Simulation summary

DFT-r2SCAN gives amorphous Mg0.9Sc0.1O1.05 on GaN (remark: a learned potential made the glass) an insulator density of 2.98 g/cm³ and an insulator's optical permittivity of 3.02.
r2SCAN+rVV10 predicts that rhombohedral RbLaSe2(10-14)/tetragonal BaTiO3(100) has a work of separation of 0.787 J/m², a shortest distance across of 2.42 Å and an interface dipole of -0.260 eV.